Calculated properties

compound & symmetry & system & functional & remark & result \\
\hline
gas-phase dissociative electron attachment e⁻ + MoMeF5 → MoF5 + CH3⁻ & - & - & ωB97M-V//ωB97X-D3(BJ) & not checked against measurements & thermodynamic threshold energy at 0 K 0.92 eV \\
bare W(110) & - & tetrakis(tert-butoxo)hafnium adsorbed on a full inhibitor layer of 3-hexyne (bound by hexyne → C6H9* + ½ H2; 3.4 per nm²), 1.48 nm² cell & optB88-vdW//r²SCAN+rVV10 & not checked against measurements & adsorption energy of the intact molecule, negative when bound -1.13 eV \\
otherwise H-terminated Si(110) & - & band of the antisymmetric Ge-H stretch of GeH3 bonded to Si (one mode per cell) at the reacting site after the step GeH4(g) → GeH3* + H* (at two bonded surface atoms (bare Si and bare Si)), 1.3 nm² cell & r²SCAN+rVV10 & the product may have lower forms & bond length averaged over the stretching bonds 1.532 angstrom; Cartesian interatomic force constant along the bond 15.5 eV/Å² \\
Pbcn-phase Hf$_{0.5}$Zr$_{0.5}$O$_{2}$ with Ti substituting 18.8% of the cations & - & stress-free, one quasi-random Hf13Zr13Ti6O64 cell & HSE06 on r²SCAN+rVV10 geometries & not checked against measurements & highest occupied energy level vs. that of the polar Pca2_1 polymorph, aligned on the anions -0.34 eV; conduction band edge relative to that of the polar Pca21 phase, with levels aligned at the anions 0.25 eV \\
melt-quenched amorphous InGaZnO$_{4}$ (quench rate 3 K/ps) & - & O atom (bonded to 1 In, 1 Ga and 2 Zn; 2.88 Å from the defect) at an O vacancy (charge +2; the missing O was bonded to 1 In, 2 Ga and 1 Zn; nearest metals In at 2.2 Å, Zn at 2.4 Å, Ga at 2.5 Å, Ga at 2.8 Å and In at 3.1 Å) & r²SCAN & such values missed their lab check; a learned potential made the glass & C_Q (e²qQ/h) of ¹⁷O -1.68 MHz; EFG tensor asymmetry 0.72 \\
gas-phase ion-pair formation e⁻ + Ni(CO)3(thf) → Ni(CO)2(thf)⁻ (as loosely held pieces) + CO⁺ + e⁻ & - & thf: tetrahydrofuran & r²SCAN-D4//ωB97X-D3(BJ) & not checked against measurements; the double hybrid and the other functionals disagree & thermodynamic threshold energy at 0 K 15.00 eV \\
niobium disilicide (NbSi$_{2}$) & P6$_{2}$22 & Nb randomly substituted for Si, 12.2 per 100 lattice sites, or 18% of the Si sites, atoms at rest, averaged over directions & LDA + Kubo-Greenwood on PBEsol geometries & not checked against measurements & ρ$_{0}$ 192 μΩ-cm; residual resistivity per unit defect concentration 16 μΩ cm per % of sites \\
wurtzite CoO(0001) with 5.7 bridging OH per nm² (a model of cobalt's native oxide) & - & acetylacetone (enol) adsorbed, 1.40 nm² cell & r²SCAN+rVV10 & - & change in the cell's dipole moment on adsorption (positive if its positive end points outward) 0.53 e Å; shift in the adsorption energy due to zero-point vibrations 0.04 eV; harmonic entropy change of adsorption, ΔS$_{ads}$(250 °C, 1 bar) -181 J/(mol K) \\
zinc-blende boron arsenide & - & N atom occupying an As lattice site, in the growth that favours it most, with chemical potentials relative to the elements of -2.5 eV for N and 0 eV for As & r²SCAN with HSE06 band edges & not checked against measurements & ΔE$_{f}$(q = 0) with the Fermi energy at the VBM 4.00 eV; ΔE$_{f}$(q = -1) with the Fermi energy at the VBM 5.64 eV; ΔE$_{f}$(q = -2) with the Fermi energy at the VBM 8.26 eV; formation energy (E$_{F}$ = E$_{g}$/2) 4.00 eV \\
N-doped m-HfO$_{2}$ (P21/c), 3.12% of anion sites substituted, with 1.56% compensating O vacancies & - & clamped to the polar phase's (001) plane at +2% biaxial strain, in its own lowest orientation, Hf32O61N2 cell & LDA & not checked against measurements & shortest pseudocubic lattice parameter 5.079 angstrom; intermediate pseudocubic lattice parameter 5.079 angstrom; longest edge of the pseudocubic cell 5.282 angstrom \\
pristine TiN(100) & - & reaction RuO4 → RuO2* + O* + O* (in which further bonds part too), 1.16 nm² cell, gas at 10 Pa & transition-state theory on r²SCAN+rVV10 & this method missed its lab check on sticking probabilities; a higher saddle may lie on the way; other bonds change too; the adsorbed molecule has a nearly broken bond & activation energy for reaction out of the adsorbed state from the Arrhenius equation at 250 °C 1.75 eV; log10 of the pre-exponential factor for the reaction from the adsorbed state in s⁻¹ at 250 °C 12.9; log10 of the surface reaction rate constant relative to the adsorbed state, k in s⁻¹, T = 250 °C -4.0; log10 of the one-way (forward) rate per site in s⁻¹ at 250 °C, with no reverse reaction -4.0 \\
single adatom of W on Cu(111) with one quarter of its top-layer sites taken by In & - & - & RPBE & the same calculation in r2SCAN+rVV10 missed its lab check on metal adatoms; the adatom is metastable, as it's lower once it enters or rearranges the surface; functionals disagree on its spin; the added element's arrangement is assumed & adsorption energy relative to the free atom (negative = bound) -3.253 eV \\
titanium disilicide (TiSi$_{2}$) & Fddd & freestanding 0.64 nm (001) film, with a the shortest axis and c the longest, 3 atomic layers, with 5.1 Cl atoms/nm² adsorbed in an ordered layer on the top face & PBEsol on rescaled r²SCAN geometries & this method missed its lab check on elements' work functions & mean work function φ (upper and lower surfaces) 4.73 eV \\
carbon (C) & Fd-3m & substitutional Cl, in its lowest form at each charge & HSE06 & the spin is unsure & variation in defect formation energy with Fermi level at the top of the valence band, charge state +1, isotropic volume change of -1.5% 488 meV; variation in defect formation energy with Fermi level at the top of the valence band, charge state +1, isotropic volume change of +1.5% -481 meV; change in defect formation energy at -2% biaxial strain in the (001) plane, most favorable orientation, charge state +1, Fermi level at the VBM 1152 meV; change in defect formation energy at +2% biaxial strain in the (001) plane, most favorable orientation, charge state +1, Fermi level at the VBM -981 meV; formation enthalpy change of the defect in charge state +1 with uniaxial loading along [110] to -1% strain, preferred orientation, Fermi energy at the valence-band edge 226 meV; formation enthalpy change of the defect in charge state +1 with uniaxial loading along [110] to +1% strain, preferred orientation, Fermi energy at the valence-band edge -272 meV \\
Ru(Me-amd)2(CO) adsorbed on Ru(0001) & - & Me-amd: N,N'-dimethylacetamidinate & r²SCAN+rVV10//rev-vdW-DF2 & the same calculation in rev-vdW-DF2 missed its lab check & formation energy relative to Ru(s), CH$_{4}$(g), NH$_{3}$(g), H$_{2}$O(g) and H$_{2}$(g) 8.29 eV \\
copper(I) oxide (Cu$_{2}$O) & Pn-3m & Mg atom occupying a Cu lattice site, in its lowest form at each charge & HSE06 & the supercell may bias an open shell's anisotropy; not checked against measurements & lower bound over defect orientations of the formation energy change per unit tensile biaxial strain in the (001) plane, defect charge 0 -6 meV/%; max. slope of formation energy vs. (001) biaxial tensile strain across orientational variants of the defect, charge 0 63 meV/%; lowest slope of formation energy vs. tensile strain among defect orientations, uniaxial stress along [110], charge 0 -9 meV/%; strain derivative of the defect formation energy for uniaxial stress along [110] (tensile strain positive), charge state 0, maximum over defect orientations 26 meV/% \\